crystal & space group & case & theory & remark & result \\
\hline
Cs2Hg3I8 & Cm & neutral Cs vacancy, 26-atom cell, from the pure elements & PET-OMat-S (machine-learned potential) & - & formation enthalpy 4.06 eV \\
Sn$_2$PdCo & P$\bar{3}$m1 & (10$\bar{1}$0) surface, t$_{film}$ = 13.6 Å & DFT-r2SCAN & - & work function Φ 4.25 eV \\
RbScHgBr6 & P312 & (11-20) surface, 14.1 Å film & optPBE-vdW & - & ionization energy 7.05 eV \\
Co3CuS8 & R-3 & Te substituting for S (next to 3 Co and 1 S), 1 in 16 & r2SCAN+SOC & - & density of states N(E) averaged over approximately E$_F$ ± 0.4 eV 0.548 states/eV per atom \\
Al$_5$PdCo$_4$ & P4/mmm & - & DFT (LDA) & - & density of states N(E) averaged over approximately E$_F$ ± 0.2 eV 0.387 states/eV per atom \\
Al$_2$NiTa & P4/mmm & (110) surface, t$_{film}$ = 4.0 Å & PBEsol+DMFT & - & maximum PM-phase persistent d-shell moment 0.045 μB; maximum equal-time d-shell moment 0.943 μB; mass enhancement m*/m 1.088 \\
Ni$_2$LiSi & Fm$\bar{3}$m & (110) surface, t$_{film}$ = 9.7 Å & optB86b-vdW & doubtful: it includes the strain energy of another functional's geometry & surface energy 1.53 J/m² \\
NbVI6 & P-31m & neutral Ar interstitial, 24-atom cell & PBEsol+DMFT & - & maximum PM-phase persistent d-shell moment 2.852 μB; maximum equal-time d-shell moment 3.053 μB \\
SnF$_3$ & Fm$\bar{3}$m & Al incorporated on the Sn sublattice (site 2 of 2), 1 out of 8 & DFT (LDA) & doubtful & total spin moment per cell 0.004 μB; largest atomic spin magnetic moment 0.002 μB \\
NiAgCu4Al2 & R3m & (11-20) surface, 6.2 Å film & DFT-HSE06 & - & work function Φ 4.60 eV \\
GaTa$_2$C MAX phase & - & Na incorporated on the Ta sublattice, 1 out of 16 & MS-PBEl & - & density of states N(E) averaged over approximately E$_F$ ± 0.4 eV 0.323 states/eV per atom \\
LaSrNaF$_6$ & P3 & neutral H in an interstitial position, 27-site supercell & DFT-PBEsol & doubtful & largest atomic spin magnetic moment 0.739 μB \\